Relaxed structures from a DFT study of an In vacancy near the interface of Al2O3 on As-terminated In0.5Ga0.5As(001)

They can include metastable forms and reference structures, such as a clean host or a free molecule. Learned potentials proposed many of the starting structures, and made any amorphous part.

A periodic cell (Al58As56Ga24H4In23O81, charge +1), relaxed in r2SCAN:
246
Lattice="11.849 0 0 0 11.7451 0 -0.5169 -0.4714 31.2563" pbc="T T T"
As 4.12 4.61 0.162
As 0.977 0.745 0.262
H 5.197 5.672 0.335
As 8.123 7.734 0.267
As 10.884 5.094 0.384
As 7.996 1.554 0.482
As 0.894 6.765 0.603
As 3.406 9.466 0.736
As 9.759 9.532 0.681
In 0.066 2.868 1.404
In 5.897 2.954 1.616
In 5.752 8.68 1.612
Ga 2.762 11.649 1.667
Ga 9.107 6.047 1.838
Ga 8.557 11.282 1.861
Ga 2.639 5.662 2
In 0.039 8.818 2.238
As 9.644 1.688 2.408
As 4.322 1.336 2.966
As 7.417 4.56 3.023
As 4.178 7.164 3.213
As 1.452 4.006 3.315
As 7.248 9.944 3.355
As 10.234 7.281 3.571
As 1.602 10.574 3.677
Ga 8.6 2.866 4.429
Ga 2.921 2.545 4.626
In 5.716 5.7 4.719
In 5.744 11.619 4.66
In -0.045 5.594 4.785
Ga 2.889 8.673 4.768
Ga 8.776 8.685 4.944
As 1.476 0.786 5.696
As 10.29 10.333 5.872
As 7.437 1.319 6.012
As 10.091 4.072 6.026
As 4.195 4.083 6.107
As 7.387 7.072 6.184
As 1.509 7.158 6.165
As 4.338 10.027 6.193
In 11.694 2.43 7.336
Ga 2.826 5.589 7.549
In 11.613 8.703 7.471
Ga 2.829 11.428 7.523
Ga 8.833 11.48 7.456
In 5.83 2.673 7.594
Ga 8.765 5.583 7.588
In 5.849 8.526 7.712
As 1.414 4.026 8.856
As 4.179 1.185 8.998
As 10.111 1.181 8.996
As 4.167 7.033 9.041
As 10.127 7.114 8.984
As 1.454 10.008 9.021
As 7.448 10.098 9.027
As 7.385 4.17 9.065
Ga 2.81 2.679 10.432
In -0.166 5.542 10.4
Ga 8.785 2.7 10.468
Ga 2.798 8.508 10.487
Ga 8.765 8.593 10.498
In -0.124 11.494 10.497
In 5.804 11.496 10.522
In 5.752 5.618 10.56
As 1.428 1.29 11.935
As 1.398 7.017 11.911
As 4.216 9.951 11.925
As 7.406 1.296 11.954
As 4.143 4.111 11.987
As 10.127 4.113 11.975
As 7.354 7.136 11.954
As 10.133 10.056 11.99
Ga 8.701 5.617 13.349
Ga 2.835 11.498 13.251
Ga 8.799 -0.124 13.427
Ga 2.708 5.556 13.43
In -0.142 8.528 13.44
In 5.823 2.73 13.504
In 5.787 8.55 13.546
In -0.132 2.699 13.554
As 4.158 1.16 14.762
As 10.001 7.047 14.823
As 1.455 10.156 14.75
As 7.442 10.188 14.844
As 4.04 7.016 14.875
As 7.334 4.336 14.998
As 10.146 1.259 15.098
As 1.408 4.16 15.107
Ga 2.88 8.773 16.205
Ga 8.81 8.696 16.267
In 5.652 11.457 16.334
Ga 2.796 2.438 16.393
Ga 8.705 2.855 16.425
In 11.544 5.709 16.46
In 5.55 5.65 16.553
In -0.065 11.427 16.566
As 0.779 7.907 17.455
As 6.607 7.914 17.492
H 8.429 0.277 17.748
As 7.318 1.311 17.748
As 2.118 0.518 17.787
As 4.539 3.467 17.764
As 4.665 9.524 17.813
As 10.658 9.39 17.881
As 9.96 4.501 18.238
H 1.112 7.628 18.908
Al 2.988 3.98 19.433
O 9.615 -0.248 19.746
O 1.387 4.687 19.75
O 6.866 5.918 19.843
Al -0.188 3.766 19.854
Al 6.904 7.867 19.905
O -0.022 1.976 19.957
Al 8.623 5.735 19.985
Al 1.547 1.063 20.076
Al 7.445 1.756 20.173
O 6.921 9.645 20.174
O 4.529 0.379 20.314
O 8.755 7.514 20.424
Al 10.383 1.066 20.497
O 9.105 2.346 20.526
O 3.804 5.195 20.549
Al 8.326 10.685 20.518
Al 4.49 2 20.738
O 2.722 2.518 20.654
O 6.099 2.82 20.708
Al 5.634 10.859 20.661
Al 5.458 5.779 20.886
O 7.132 0.191 20.972
Al 2.113 5.878 21.036
O 5.441 7.548 21.096
O 1.113 -0.087 21.304
O 2.624 7.553 21.429
O 11.126 3.884 21.585
O 8.727 4.991 21.624
O 0.37 6.427 21.592
Al 9.818 8.28 21.69
O -0.334 8.925 21.872
O 9.093 9.906 21.912
Al 9.305 3.343 22.015
Al 4.137 8.349 22.027
O 4.729 10.072 22.041
O 10.467 0.768 22.284
O 6.217 5.162 22.42
Al 1.063 7.884 22.401
Al 0.615 10.437 22.393
O 4.402 2.689 22.49
Al 6.162 3.357 22.464
O 1.965 4.788 22.491
Al 0.161 5.022 22.612
O 7.774 2.586 22.684
Al 2.694 3.217 22.704
Al 7.9 5.938 22.938
O 9.261 7.203 23.024
O 1.899 9.436 23.06
Al 9.692 10.908 23.242
Al 11.391 1.877 23.327
O 1.223 2.452 23.304
Al 4.77 11.021 23.601
O 10.078 3.028 23.669
O 4.091 7.764 23.743
O 5.864 0.783 23.79
O 11.371 10.776 23.844
O 8.459 0.098 24.083
O 3.509 0.567 24.134
Al 7.426 1.543 24.077
O 1.233 7.307 24.094
O 6.092 3.182 24.329
O 11.411 5.211 24.299
O 7.065 7.106 24.254
O 8.288 4.893 24.406
O 6.111 10.059 24.41
Al 4.614 1.99 24.464
O 3.208 3.346 24.614
Al 2.558 8.599 24.572
O 9.015 9.492 24.565
Al 8.774 7.766 24.656
Al 5.377 7.231 24.819
Al 9.938 4.321 24.876
O 3.734 10.021 24.871
O -0.068 1.46 25.022
Al 7.686 10.509 25.013
Al 6.663 4.641 25.134
Al 1.491 2.456 25.189
O 5.114 5.519 25.31
Al 0.817 6.071 25.317
Al -0.172 -0.225 25.413
Al 2.977 -0.243 25.676
Al 3.581 4.666 25.798
O 7.806 1.673 25.921
O 2.484 5.971 25.957
O 9.51 7.033 26.024
Al 5.277 9.91 26.014
O 1.314 10.814 25.968
O 0.948 3.787 26.198
O 2.414 1.368 26.271
O 4.915 2.039 26.323
O 5.279 8.155 26.348
O 2.194 8.512 26.332
O 9.819 3.478 26.425
O 10.285 0.087 26.515
Al 9.471 1.695 26.617
O 7.061 10.323 26.652
O 6.824 4.117 26.793
Al 6.51 2.367 26.926
O 0.292 6.746 26.878
O 4.366 11.171 26.911
Al 10.609 7.571 27.253
O 11.117 9.287 27.289
O 3.426 3.915 27.448
Al 1.103 9.622 27.356
Al 3.425 2.101 27.528
Al 2.098 7.066 27.471
Al 1.053 3.734 27.951
Al 10.58 10.852 28.013
Al 5.161 7.704 28.082
Al 9.635 3.792 28.24
Al 6.731 4.963 28.334
O 3.77 6.628 28.279
Al 7.644 10.122 28.318
O 9.277 2.023 28.382
O 6.575 6.691 28.421
O 0.415 11.18 28.407
O 8.362 8.583 28.492
O 1.771 2.186 28.598
O 11.293 4.15 28.644
O 6.807 2.19 28.68
O 1.741 8.526 28.682
Al 4.7 11.297 28.673
O 8.435 4.99 28.778
O 1.624 5.324 28.756
O 9.018 11.209 28.763
O 4.366 1.435 28.92
Al 3.522 4.988 28.945
O 10.335 6.819 28.867
O 4.668 9.235 28.862
O 6.506 -0.427 29.055
O 5.326 4.3 29.15
Al 8.432 6.944 29.107
O 2.939 11.111 29.226
Al 1.506 0.522 29.348
Al 7.991 0.914 29.269
Al -0.188 5.714 29.494
Al 2.998 9.351 29.635
Al 5.399 2.609 29.736
H 9.534 9.494 30.528

A periodic cell (Al58As56Ga24H4In23O81, charge +1), relaxed in r2SCAN:
246
Lattice="11.849 0 0 0 11.7451 0 -0.5169 -0.4714 31.2563" pbc="T T T"
As 4.116 4.616 0.173
As 0.947 0.889 0.265
As 8 2.043 0.258
As 8.144 7.721 0.292
H 5.171 5.699 0.354
As 10.594 4.745 0.454
As 0.638 6.382 0.457
As 9.613 9.699 0.637
As 3.738 9.868 0.842
Ga 2.797 0.31 1.625
In 5.837 3.005 1.673
In 5.89 8.566 1.732
Ga 8.57 0.013 1.815
In 11.668 2.708 1.798
In 11.723 8.553 1.788
Ga 2.583 5.568 1.864
Ga 9.073 5.965 1.931
As 1.99 9.868 2.644
As 7.505 4.404 3.145
As 4.25 6.992 3.123
As 4.241 1.524 3.161
As 7.293 10.172 3.239
As 10.142 1.158 3.368
As 1.425 4.086 3.372
As 10.214 7.363 3.54
Ga 8.764 2.781 4.633
Ga 2.994 8.572 4.575
In 5.719 -0.069 4.674
In 5.854 5.683 4.737
In 11.745 5.673 4.797
Ga 8.773 8.893 4.827
Ga 2.815 2.743 4.868
As 1.323 1.058 5.839
As 10.283 10.52 5.85
As 7.332 1.407 6.122
As 1.508 7.277 6.083
As 7.381 7.287 6.133
As 4.15 10.156 6.096
As 10.082 4.228 6.175
As 4.206 4.29 6.194
In -0.026 2.654 7.443
In 11.707 8.865 7.446
Ga 2.732 -0.064 7.528
Ga 8.816 -0.097 7.483
Ga 2.824 5.796 7.603
Ga 8.742 5.794 7.595
In 5.772 8.737 7.619
In 5.785 2.83 7.685
As 10.116 1.381 8.999
As 1.426 4.276 8.963
As 10.131 7.33 8.96
As 1.452 10.188 9.043
As 7.416 10.229 9.007
As 4.152 1.328 9.06
As 7.378 4.353 9.084
As 4.171 7.245 9.055
In -0.17 5.757 10.442
In -0.167 -0.086 10.508
In 5.816 -0.098 10.536
Ga 2.801 2.849 10.487
Ga 8.784 2.854 10.477
Ga 2.795 8.672 10.526
Ga 8.752 8.752 10.501
In 5.739 5.783 10.573
As 4.215 10.113 11.942
As 1.403 1.436 11.953
As 7.406 1.45 11.971
As 4.141 4.281 12.021
As 10.113 4.289 11.978
As 1.385 7.205 11.954
As 7.351 7.287 11.965
As 10.11 10.207 12.006
Ga 2.819 -0.103 13.268
Ga 8.688 5.757 13.376
Ga 8.784 0.019 13.451
In 5.824 2.872 13.522
Ga 2.693 5.708 13.46
In -0.167 8.685 13.481
In -0.15 2.853 13.561
In 5.785 8.691 13.559
As 4.156 1.292 14.764
As 1.457 10.289 14.775
As 4.033 7.165 14.889
As 9.991 7.178 14.857
As 7.436 10.315 14.866
As 7.337 4.46 15.021
As 10.144 1.391 15.105
As 1.399 4.294 15.117
Ga 2.87 8.897 16.245
In 5.638 -0.169 16.348
Ga 8.8 8.82 16.299
Ga 2.797 2.565 16.39
Ga 8.709 2.966 16.448
In 11.535 5.817 16.485
In -0.067 -0.192 16.574
In 5.53 5.762 16.55
As 0.778 8.013 17.476
As 6.603 8 17.508
H 8.424 0.362 17.722
As 7.319 1.403 17.746
As 4.554 3.57 17.742
As 2.129 0.626 17.772
As 4.686 9.632 17.847
As 10.666 9.509 17.901
As 9.987 4.527 18.241
H 1.116 7.74 18.928
Al 2.995 3.959 19.442
O 9.576 -0.25 19.744
O 1.389 4.663 19.767
O 6.861 5.898 19.831
Al -0.182 3.742 19.865
Al 6.901 7.839 19.914
O -0.023 1.951 19.97
Al 8.62 5.71 19.978
Al 1.558 1.05 20.08
Al 7.438 1.746 20.181
O 6.914 9.606 20.21
O 4.478 0.338 20.334
O 8.762 7.484 20.405
Al 10.377 1.044 20.496
O 9.109 2.33 20.523
Al 8.304 10.665 20.524
O 3.801 5.157 20.581
Al 5.595 10.811 20.63
O 2.73 2.501 20.662
O 6.066 2.788 20.715
Al 4.475 1.948 20.787
O 7.095 0.168 20.938
Al 5.457 5.741 20.885
Al 2.11 5.836 21.064
O 5.435 7.507 21.103
O 1.136 -0.132 21.284
O 2.616 7.508 21.451
O 11.123 3.858 21.593
O 8.718 4.955 21.61
O 0.365 6.387 21.625
Al 9.828 8.24 21.671
O -0.322 8.886 21.868
O 9.11 9.867 21.887
Al 9.312 3.318 22.018
Al 4.131 8.299 22.045
O 4.712 10.021 22.033
O 10.479 0.728 22.279
O 6.217 5.122 22.417
Al 1.059 7.842 22.431
Al 0.646 10.395 22.379
O 4.392 2.633 22.519
Al 6.156 3.322 22.471
O 1.959 4.749 22.519
Al 0.157 4.978 22.639
O 7.771 2.546 22.654
Al 2.687 3.18 22.735
Al 7.898 5.892 22.931
O 9.258 7.157 22.998
O 1.909 9.386 23.079
Al 9.726 10.855 23.214
Al 11.39 1.829 23.344
O 1.224 2.39 23.314
Al 4.771 10.955 23.593
O 10.079 2.986 23.677
O 5.872 0.723 23.756
O 4.088 7.706 23.76
O 11.399 10.731 23.827
O 8.454 0.008 24.013
Al 7.453 1.464 24.016
O 3.514 0.486 24.14
O 1.209 7.281 24.138
O 6.088 3.135 24.327
O 11.419 5.153 24.329
O 7.07 7.054 24.259
Al 4.614 1.918 24.438
O 8.287 4.841 24.392
O 6.11 9.983 24.391
O 3.203 3.277 24.626
Al 8.792 7.705 24.636
Al 2.558 8.544 24.606
O 9.043 9.426 24.551
Al 5.381 7.182 24.833
Al 9.931 4.28 24.901
O 3.746 9.946 24.885
O -0.064 1.392 25.034
Al 7.698 10.434 24.966
Al 6.66 4.607 25.122
Al 1.508 2.374 25.211
O 5.104 5.469 25.298
Al -0.148 -0.303 25.409
Al 0.8 6.032 25.351
Al 2.992 -0.326 25.695
O 7.882 1.642 25.811
Al 3.588 4.595 25.809
O 2.469 5.884 25.964
O 9.559 6.939 25.965
Al 5.301 9.84 26.013
O 1.325 10.715 25.98
O 0.965 3.684 26.232
O 2.431 1.279 26.292
O 4.925 1.917 26.272
O 9.838 3.435 26.448
O 5.305 8.088 26.382
O 2.218 8.415 26.387
O 10.299 0.006 26.494
Al 9.515 1.641 26.592
O 7.087 10.266 26.609
Al 6.539 2.292 26.771
O 6.804 4.058 26.769
O 4.362 11.051 26.943
O 0.279 6.657 26.95
Al 10.565 7.518 27.251
O 11.128 9.212 27.292
O 3.508 3.818 27.445
Al 1.112 9.523 27.386
Al 3.49 2 27.535
Al 2.134 6.936 27.507
Al 1.075 3.625 27.973
Al 10.593 10.789 27.997
Al 5.171 7.599 28.115
Al 9.666 3.681 28.294
O 3.813 6.489 28.285
Al 7.659 9.997 28.27
O 9.356 1.905 28.367
O 6.867 1.967 28.44
Al 6.737 4.819 28.359
O 8.365 8.439 28.376
O 0.424 11.096 28.43
O 6.561 6.554 28.469
O 1.826 2.106 28.611
O 11.325 4.078 28.677
O 1.674 5.251 28.694
O 1.72 8.396 28.742
O 9.021 11.088 28.733
Al 4.704 11.174 28.703
O 8.445 4.886 28.775
O 10.309 6.734 28.845
O 4.415 1.297 28.927
O 4.616 9.088 28.94
Al 3.606 4.836 28.969
O 6.499 11.112 29.049
Al 8.414 6.835 29.1
Al 7.994 0.786 29.216
O 5.41 4.056 29.22
Al -0.095 5.713 29.297
O 2.92 11.001 29.257
Al 1.515 0.456 29.356
Al 5.643 2.315 29.712
Al 2.959 9.246 29.677
H 9.467 9.418 30.447

A periodic cell (Al58As56Ga24H4In23O81, charge +3), relaxed in r2SCAN:
246
Lattice="11.849 0 0 0 11.7451 0 -0.5169 -0.4714 31.2563" pbc="T T T"
As 0.857 0.764 0.178
As 4.152 4.748 0.208
As 8.04 2.029 0.256
As 0.636 6.516 0.348
As 8.04 7.723 0.26
As 10.633 4.839 0.384
H 5.24 5.794 0.406
As 9.545 9.664 0.605
As 3.364 9.461 0.737
In 11.776 2.752 1.53
In 5.809 2.998 1.559
In 5.722 8.735 1.556
Ga 2.569 11.615 1.594
Ga 8.497 11.688 1.692
Ga 2.566 5.783 1.806
Ga 8.997 5.948 1.835
In 11.691 8.621 1.779
As 4.187 1.363 2.934
As 10.124 1.252 3.133
As 7.42 4.409 3.098
As 1.369 4.164 3.248
As 4.105 7.231 3.175
As 7.197 10.192 3.189
As 1.22 10.288 3.319
As 10.155 7.312 3.454
Ga 3.227 3.144 4.286
Ga 8.709 2.792 4.547
In 5.671 -0.02 4.637
In 5.745 5.785 4.632
Ga 2.708 8.713 4.652
Ga 8.656 8.78 4.658
As 11.588 0.018 4.755
In 11.723 5.711 4.765
As 10.107 10.253 6.031
As 7.345 1.381 6.066
As 9.994 4.278 6.085
As 7.305 7.288 6.114
As 4.094 10.208 6.097
As 4.228 4.249 6.176
As 1.455 7.221 6.155
Ga 8.696 -0.089 7.533
In 5.822 2.779 7.646
Ga 2.807 5.751 7.574
Ga 8.647 5.797 7.588
In 5.714 8.711 7.625
In 11.67 8.703 7.563
In 11.41 2.985 7.811
Ga 3.061 11.3 7.984
As 1.47 4.237 9.013
As 10.055 7.237 9.031
As 7.371 10.181 9.025
As 4.195 1.34 9.13
As 10.035 1.256 9.099
As 7.345 4.317 9.094
As 4.151 7.175 9.058
As 1.377 10.076 9.171
Ga 8.709 2.829 10.545
In 11.632 5.711 10.51
In 5.825 -0.159 10.633
In 11.671 -0.13 10.639
Ga 2.781 2.79 10.591
In 5.715 5.744 10.605
Ga 2.796 8.56 10.6
Ga 8.7 8.707 10.55
As 1.396 1.389 12.029
As 7.382 1.411 12.038
As 10.093 4.215 12.02
As 1.365 7.13 12.007
As 7.322 7.238 12.003
As 4.208 10.035 11.979
As 10.068 10.143 12.05
As 4.138 4.234 12.057
Ga 2.82 -0.175 13.314
Ga 8.668 5.71 13.408
Ga 8.772 -0.027 13.511
Ga 2.677 5.643 13.506
In -0.192 8.632 13.525
In -0.178 2.807 13.633
In 5.799 2.836 13.594
In 5.769 8.634 13.628
As 4.143 1.233 14.793
As 1.432 10.239 14.796
As 4.013 7.101 14.917
As 9.973 7.125 14.879
As 7.414 10.277 14.903
As 7.329 4.422 15.053
As 10.124 1.339 15.151
As 1.386 4.247 15.152
Ga 2.854 8.848 16.257
Ga 8.779 8.772 16.323
In 5.623 -0.201 16.402
Ga 2.779 2.512 16.416
Ga 8.697 2.933 16.494
In 11.524 5.78 16.515
In -0.083 -0.24 16.617
In 5.513 5.714 16.589
As 0.766 7.973 17.491
As 6.585 7.963 17.506
H 8.424 0.325 17.74
As 4.55 3.515 17.743
As 2.131 0.561 17.775
As 7.316 1.362 17.779
As 4.655 9.579 17.845
As 10.646 9.46 17.918
As 9.983 4.494 18.247
H 1.105 7.706 18.943
Al 3.003 3.955 19.446
O 9.604 -0.256 19.731
O 1.397 4.661 19.76
O 6.861 5.898 19.823
Al -0.166 3.735 19.876
Al 6.905 7.843 19.914
O -0.003 1.948 19.956
Al 8.617 5.708 19.971
Al 1.573 1.043 20.079
Al 7.455 1.746 20.217
O 6.925 9.618 20.18
O 4.523 0.339 20.305
O 8.765 7.483 20.39
Al 10.397 1.041 20.49
O 9.132 2.33 20.512
Al 8.329 10.662 20.513
O 2.746 2.486 20.63
O 3.81 5.159 20.567
O 6.074 2.793 20.707
Al 5.632 10.823 20.659
Al 4.487 1.944 20.777
Al 5.461 5.749 20.883
O 7.131 0.164 20.969
Al 2.116 5.834 21.06
O 5.441 7.516 21.094
O 1.154 -0.137 21.279
O 2.617 7.506 21.445
O 11.145 3.849 21.603
O 8.731 4.951 21.595
O 0.37 6.377 21.63
Al 9.843 8.236 21.654
O -0.309 8.881 21.858
O 9.126 9.861 21.874
Al 9.329 3.317 22.009
Al 4.129 8.308 22.031
O 4.722 10.029 22.029
O 10.497 0.734 22.27
O 6.229 5.128 22.41
Al 1.059 7.83 22.438
Al 0.661 10.387 22.368
O 4.401 2.635 22.509
Al 6.165 3.328 22.461
O 1.979 4.75 22.517
O 7.78 2.544 22.628
Al 0.177 4.975 22.654
Al 2.708 3.19 22.762
Al 7.915 5.893 22.914
O 9.276 7.152 22.978
O 1.92 9.375 23.068
Al 9.743 10.851 23.202
Al 11.403 1.837 23.337
O 1.24 2.398 23.321
Al 4.785 10.962 23.589
O 10.083 2.986 23.674
O 4.093 7.71 23.744
O 5.892 0.728 23.75
O 11.417 10.736 23.814
O 8.474 0.011 23.999
Al 7.477 1.466 23.999
O 3.532 0.499 24.131
O 7.089 7.055 24.244
O 1.198 7.276 24.157
O 6.106 3.143 24.315
O 11.44 5.146 24.35
Al 4.639 1.923 24.432
O 8.301 4.848 24.379
O 6.126 9.984 24.374
O 9.06 9.429 24.535
O 3.223 3.287 24.627
Al 8.812 7.709 24.61
Al 2.571 8.549 24.585
Al 5.398 7.193 24.804
Al 9.937 4.284 24.89
O 3.759 9.953 24.875
Al 7.713 10.438 24.946
O -0.06 1.41 25.037
Al 6.667 4.626 25.099
Al 1.521 2.382 25.216
O 5.11 5.484 25.278
Al -0.129 -0.294 25.391
Al 0.799 6.033 25.395
Al 3.012 -0.311 25.682
O 7.919 1.655 25.795
Al 3.604 4.611 25.804
O 9.606 6.954 25.934
O 2.476 5.897 25.986
Al 5.317 9.85 25.995
O 1.348 10.728 25.956
O 1.001 3.694 26.248
O 2.452 1.292 26.294
O 4.96 1.92 26.263
O 9.86 3.452 26.441
O 5.329 8.097 26.352
O 2.213 8.417 26.351
O 10.324 0.011 26.485
Al 9.559 1.655 26.568
O 7.105 10.283 26.592
Al 6.576 2.308 26.745
O 6.816 4.075 26.748
O 4.392 11.076 26.918
O 0.281 6.623 27.078
Al 10.537 7.571 27.25
O 11.156 9.231 27.28
O 3.564 3.83 27.439
Al 1.142 9.542 27.363
Al 3.534 2.014 27.517
Al 2.214 6.984 27.499
Al 1.116 3.621 27.988
Al 10.636 10.813 27.987
Al 5.226 7.623 28.083
Al 7.689 10.023 28.243
Al 9.701 3.699 28.277
Al 6.762 4.82 28.339
O 3.865 6.519 28.28
O 9.407 1.914 28.356
O 6.924 2.013 28.426
O 6.599 6.558 28.436
O 8.377 8.456 28.353
O 0.477 11.101 28.4
O 1.871 2.115 28.629
O 11.359 4.127 28.646
O 1.75 5.233 28.704
O 1.789 8.426 28.7
O 9.064 11.093 28.729
Al 4.756 11.197 28.671
O 8.465 4.885 28.769
O 10.278 6.775 28.831
O 4.465 1.323 28.912
O 4.696 9.134 28.878
Al 3.637 4.864 28.954
O 6.556 11.167 29.028
Al -0.035 5.82 29.067
Al 8.41 6.842 29.068
Al 8.043 0.801 29.177
O 5.44 4.078 29.237
O 2.983 11.037 29.246
Al 1.563 0.455 29.334
Al 3.04 9.279 29.64
Al 5.687 2.338 29.669
H 9.369 9.43 30.419

A periodic cell (Al58As56Ga24H4In23O81, charge +3), relaxed in r2SCAN:
246
Lattice="11.849 0 0 0 11.7451 0 -0.5169 -0.4714 31.2563" pbc="T T T"
As 0.911 0.779 0.201
As 4.173 4.726 0.209
As 8.095 2.047 0.287
As 8.088 7.735 0.27
As 10.657 4.878 0.4
H 5.263 5.77 0.401
As 0.682 6.533 0.376
As 9.598 9.675 0.612
As 3.409 9.462 0.718
In 0.008 2.804 1.534
In 5.761 8.725 1.52
In 5.812 2.975 1.599
Ga 2.686 11.646 1.566
Ga 8.633 -0.024 1.733
Ga 2.61 5.761 1.828
In 11.778 8.681 1.753
Ga 9.036 5.977 1.873
As 4.187 1.366 2.97
As 7.46 4.386 3.112
As 10.281 1.286 3.19
As 4.163 7.208 3.153
As 7.229 10.214 3.181
As 1.435 4.176 3.26
As 1.353 10.309 3.283
As 10.25 7.379 3.49
Ga 8.336 8.427 4.418
Ga 2.847 2.728 4.568
Ga 8.785 2.791 4.572
In 5.673 5.648 4.623
Ga 2.787 8.704 4.62
In 5.622 11.664 4.64
In 11.705 5.625 4.766
As 11.566 11.492 4.778
As 1.343 1.235 5.95
As 7.335 1.355 6.038
As 4.149 4.147 6.13
As 10.026 4.226 6.149
As 1.508 7.153 6.087
As 4.103 10.156 6.115
As 7.219 7.178 6.154
In 11.679 2.751 7.536
Ga 2.826 5.67 7.585
Ga 8.659 5.72 7.574
In 5.667 8.705 7.622
Ga 2.726 11.589 7.555
In 5.759 2.778 7.652
In 0.085 8.417 7.835
Ga 8.413 0.19 7.867
As 4.102 1.298 9.041
As 1.402 4.244 9.011
As 9.985 7.228 9.038
As 10.098 1.368 9.098
As 7.315 4.306 9.088
As 4.125 7.164 9.055
As 7.323 10.149 9.06
As 1.423 10.192 9.118
Ga 2.768 2.805 10.518
In 11.617 5.691 10.515
In 5.713 -0.12 10.6
In 11.633 -0.14 10.621
Ga 8.7 2.861 10.552
In 5.688 5.74 10.603
Ga 2.781 8.608 10.56
Ga 8.694 8.729 10.609
As 1.383 1.401 11.985
As 7.346 1.411 11.993
As 4.111 4.225 12.04
As 10.072 4.231 12.041
As 1.347 7.163 11.971
As 7.297 7.235 12.004
As 4.179 10.044 11.987
As 10.06 10.16 12.075
Ga 2.787 -0.149 13.303
Ga 8.649 5.722 13.421
Ga 8.732 -0.001 13.501
Ga 2.661 5.663 13.472
In -0.189 8.634 13.53
In -0.173 2.801 13.618
In 5.784 2.841 13.573
In 5.751 8.645 13.627
As 4.13 1.244 14.784
As 1.418 10.257 14.796
As 3.993 7.109 14.907
As 9.961 7.139 14.88
As 7.395 10.29 14.898
As 7.309 4.424 15.048
As 10.107 1.352 15.136
As 1.379 4.264 15.132
Ga 8.765 8.787 16.319
Ga 2.842 8.862 16.251
In 5.604 -0.189 16.4
Ga 2.773 2.531 16.407
Ga 8.687 2.942 16.489
In 11.516 5.786 16.507
In -0.1 -0.225 16.614
In 5.498 5.726 16.58
As 0.753 7.984 17.481
As 6.574 7.972 17.502
H 8.414 0.328 17.732
As 4.547 3.526 17.736
As 2.117 0.581 17.768
As 7.309 1.368 17.776
As 4.643 9.586 17.843
As 10.632 9.472 17.913
As 9.985 4.5 18.246
H 1.093 7.716 18.933
Al 3.01 3.962 19.447
O 9.608 -0.241 19.73
O 1.405 4.67 19.761
O 6.87 5.908 19.821
Al -0.159 3.745 19.874
Al 6.912 7.853 19.911
O 0.004 1.958 19.961
Al 8.625 5.718 19.973
Al 1.579 1.053 20.08
Al 7.461 1.754 20.215
O 6.933 9.63 20.176
O 4.532 0.346 20.305
O 8.772 7.494 20.392
Al 10.403 1.053 20.491
O 9.137 2.341 20.513
Al 8.338 10.672 20.514
O 2.755 2.493 20.631
O 3.82 5.167 20.566
O 6.081 2.8 20.708
Al 5.642 10.833 20.663
Al 4.495 1.95 20.782
Al 5.471 5.758 20.883
O 7.14 0.173 20.973
Al 2.127 5.845 21.06
O 5.451 7.527 21.093
O 1.166 -0.128 21.282
O 2.63 7.515 21.448
O 11.151 3.862 21.601
O 8.739 4.963 21.598
O 0.382 6.389 21.627
Al 9.854 8.247 21.656
O -0.298 8.892 21.864
O 9.136 9.873 21.876
Al 9.337 3.327 22.01
Al 4.142 8.318 22.033
O 4.736 10.039 22.034
O 10.506 0.745 22.272
O 6.238 5.138 22.41
Al 1.072 7.839 22.442
Al 0.673 10.397 22.372
O 4.41 2.644 22.512
Al 6.174 3.338 22.462
O 1.986 4.758 22.516
O 7.789 2.554 22.632
Al 0.185 4.987 22.649
Al 2.718 3.2 22.765
Al 7.924 5.906 22.918
O 9.293 7.162 22.981
O 1.93 9.383 23.075
Al 9.753 10.863 23.205
Al 11.412 1.846 23.341
O 1.251 2.406 23.327
Al 4.8 10.971 23.595
O 10.092 2.995 23.674
O 4.11 7.72 23.746
O 5.904 0.737 23.757
O 11.429 10.754 23.817
O 8.488 0.026 24.008
Al 7.487 1.48 24.007
O 3.545 0.51 24.135
O 7.105 7.074 24.236
O 1.222 7.273 24.156
O 6.119 3.151 24.317
O -0.398 5.154 24.345
Al 4.652 1.933 24.439
O 8.312 4.86 24.384
O 6.142 9.996 24.381
O 9.074 9.444 24.537
O 3.237 3.301 24.631
Al 8.826 7.723 24.611
Al 2.587 8.554 24.587
Al 5.417 7.202 24.804
Al 9.95 4.293 24.888
O 3.773 9.964 24.879
O -0.053 1.427 25.047
Al 7.728 10.452 24.955
Al 6.686 4.624 25.109
Al 1.531 2.399 25.219
O 5.136 5.493 25.285
Al -0.118 -0.279 25.396
Al 0.829 6.019 25.39
Al 3.025 -0.299 25.684
O 7.927 1.663 25.808
Al 3.629 4.62 25.809
O 9.608 6.968 25.942
O 2.508 5.911 25.986
Al 5.331 9.86 26
O 1.36 10.745 25.961
O 1.014 3.724 26.244
O 2.464 1.308 26.295
O 4.973 1.937 26.273
O 9.878 3.461 26.44
O 5.348 8.104 26.351
O 2.23 8.433 26.352
O 10.333 0.017 26.487
Al 9.571 1.662 26.572
O 7.118 10.296 26.601
Al 6.589 2.311 26.769
O 6.834 4.077 26.758
O 4.409 11.095 26.917
O 0.308 6.629 27.053
Al 10.582 7.565 27.234
O 11.17 9.237 27.277
O 3.572 3.843 27.447
Al 1.155 9.555 27.363
Al 3.542 2.027 27.524
Al 2.226 6.996 27.494
Al 1.131 3.642 27.989
Al 10.644 10.815 27.988
Al 5.247 7.631 28.081
Al 9.718 3.711 28.271
Al 6.782 4.827 28.347
O 3.88 6.533 28.285
Al 7.694 10.043 28.257
O 9.42 1.929 28.358
O 6.617 6.563 28.44
O 8.365 8.477 28.39
O 0.482 11.109 28.404
O 6.936 2.031 28.456
O 1.877 2.127 28.625
O 11.373 4.139 28.659
O 1.759 5.25 28.715
O 1.799 8.435 28.698
O 9.076 11.107 28.737
Al 4.768 11.214 28.671
O 8.487 4.898 28.769
O 10.304 6.791 28.825
O 4.474 1.338 28.921
O 4.718 9.148 28.864
Al 3.652 4.879 28.961
O 6.565 11.19 29.04
Al -0.024 5.825 29.111
Al 8.433 6.854 29.063
Al 8.061 0.816 29.199
O 5.455 4.094 29.242
O 2.993 11.043 29.233
Al 1.571 0.464 29.333
Al 3.062 9.284 29.625
Al 5.689 2.356 29.69
H 9.41 9.453 30.426
